Simulation summary

Al8P5Sb3 (Pm), biaxially strained by +0.75% in the (010) plane
functional: optB86b-vdW
theoretical smallest valence-to-conduction band gap at the same k-point: 0.520 eV

In2BP3 (I-4m2), -1.5% uniaxial strain along [001]
functional: TPSS
theoretical smallest valence-to-conduction band gap at the same k-point: 0.323 eV

B4 MgSe, biaxially strained by +2.4% in the (10-10) plane
functional: evGW0@PBEsol
theoretical smallest valence-to-conduction band gap at the same k-point: 4.060 eV
measured: unstrained MgSe (zinc blende, F-43m): band gap 4.05 eV (300 K)

InGa4P4Sb (R3m)
functional: r²SCAN-L
remark: doubtful: the gap is so narrow that the bands may be crossed or inverted
theoretical smallest valence-to-conduction band gap at the same k-point: 0.133 eV